First-principles data

At the r2SCAN meta-GGA level, a free-standing 1.76 nm thick (111) film of Rh in Fm-3m (8 atomic layers, with 8 H atoms/nm² adsorbed in an ordered layer on the top face, 300 K, current along [1-21]) (remark: not checked against measurements; magnetic here, unlike the bulk, perhaps spuriously; functionals differ widely on its moments; for the clean film: the relaxation wasn't fully converged; for the clean film: its moments are unsure) shows a ballistic conductance normalized to the clean-film value in the same crystallographic direction of 0.959. According to r2SCAN meta-GGA, a freestanding 0.71 nm (111) film of Al3Sc in Pm-3m, No. 221 (3-atomic-layer slab, ordered Cl adsorption on the top side at a coverage of 3.5 × 10¹⁴ atoms/cm², conduction along [1-21] at 300 K) (remark: not checked against measurements; for the clean film: very sensitive to the Fermi level) has a ballistic conductance normalized to the clean-film value in the same crystallographic direction of 0.954. At the r2SCAN meta-GGA level, a freestanding 0.78 nm (001) film of MoSi2 in I4/mmm, No. 139 (6 atomic planes, both sides ending in Si 1.29 Å above the adjacent Mo plane as cut, ordered N overlayer adsorbed on the upper side at 9.7 atoms nm⁻², current in the [010] direction at 300 K) (remark: not checked against measurements; for the clean film: very sensitive to the Fermi level) shows a ballistic conductance normalized to the clean-film value in the same crystallographic direction of 1.57. According to r2SCAN meta-GGA, a free-standing 0.72 nm thick (0001) film of TaN in P-6m2 (5 atomic layers, both faces Ta-terminated, with 6.7 N atoms/nm² adsorbed in an ordered layer on the top face, 300 K, current along [1-100]) (remark: not checked against measurements; for the clean film: magnetic here, unlike the bulk, perhaps spuriously; for the clean film: functionals differ widely on its moments; for the clean film: not relaxed again in its lowest spin state; for the clean film: another spin state competes) has a ballistic conductance normalized to the clean-film value in the same crystallographic direction of 1.09. According to r2SCAN meta-GGA, a free-standing 2.95 nm thick (110) film of RuAl in Pm-3m (14 atomic layers, with 7.9 H atoms/nm² adsorbed in an ordered layer on the top face, 300 K, current along [1-10]) (remark: not checked against measurements; a slightly lower magnetic state may exist; for the clean film: magnetic here, unlike the bulk, perhaps spuriously; for the clean film: functionals differ widely on its moments) has a ballistic conductance normalized to the clean-film value in the same crystallographic direction of 0.931. According to PBEsol on rescaled r²SCAN geometries, a freestanding 1.07 nm (001) film of TiSi2 in Fddd, No. 70 (a < b < c setting, 5 atomic layers thick, ordered N adlayer on the top surface at 5.1 atoms/nm², T = 300 K, transport along [100]) (remark: not checked against measurements; for the clean film: functionals differ widely on its moments) has a ballistic conductance normalized to the clean-film value in the same crystallographic direction of 0.862. According to r2SCAN meta-GGA, a free-standing 1.11 nm thick (111) film of Ir in Fm-3m (5 atomic layers, with 7.8 F atoms/nm² adsorbed in an ordered layer on the top face, 300 K, current along [10-1]) (remark: not checked against measurements; for the clean film: its moments are unsure) has a ballistic conductance normalized to the clean-film value in the same crystallographic direction of 0.797. At the RPBE on rescaled r²SCAN geometries level, a freestanding 0.62 nm (111) film of NiSi2 in Fm-3m, No. 225 (6 atomic planes, both sides ending in Si 0.78 Å above the adjacent Ni plane as cut, ordered H overlayer adsorbed on the upper side at 8 atoms nm⁻², current in the [10-1] direction at 300 K) (remark: not checked against measurements; for the clean film: a slightly lower magnetic state may exist) shows a ballistic conductance normalized to the clean-film value in the same crystallographic direction of 0.823.